| Crystal | System | Functional | Remark | σ of the initial-state Zn 1s CLS over atoms [eV] | Lowest initial-state Zn 1s BE shift relative to the site average [eV] | Largest positive deviation of the initial-state Zn 1s core-electron binding energy (CEBE) from its mean over the atoms [eV] |
|---|---|---|---|---|---|---|
| amorphous In-Ga-Zn oxide (In:Ga:Zn = 3:2:1) | 12 Zn atoms, defect-free, quenched sample 4 | DFT (r2SCAN) | not checked against measurements; a learned potential made the glass | 0.12 | -0.19 | 0.20 |